DFT results

[Ru(C₆H₅O₇)(H₂O)₃] in water (octahedral, doublet, ligand bound by 1 alcohol O and 2 carboxyl O, protonated at carboxyl O; ligand, in any protonation state: citrate) was studied in ωB97M-V/SMD//B3LYP-D4 with no outer waters, where its Wiberg bond order from Ru to the ligand's alcohol O equals 0.76, its smallest Wiberg bond index for carboxy O atoms bound to Ru equals 0.43, its highest Wiberg bond index for coordination of the ligand's carboxyl oxygen to ruthenium equals 0.44, its Ru–Ow Wiberg bond index (min) equals 0.26 and its largest Ru–water Wiberg bond order equals 0.29.